First-principles data

* pair of bare W(110) and, as its reference, amorphous SiO2 with 4.1 OH/nm², initial uptake of HfCl4 after the inhibitor N,N-dimethylaniline (100 Pa; a layer with a one-molecule gap in each cell wherever it stays), p_precursor = 10 Pa: transition-state theory on optB88-vdW//r2SCAN+rVV10 (no better than guessing on published processes) (remark: r2SCAN+rVV10 missed its lab check on sticking probabilities; first steps on ideal surfaces, not a film's selectivity; one patch of a glass that a learned potential made; the slab has a lower form; this approach missed its lab check on selectivity; uptake on W(110) may be too high) log10 uptake rate on W(110) minus log10 uptake rate on SiO2 at 150 °C 0.0, log10 uptake rate on W(110) minus log10 uptake rate on SiO2 at 250 °C 0.0, log10 uptake rate on W(110) minus log10 uptake rate on SiO2 at 350 °C 0.1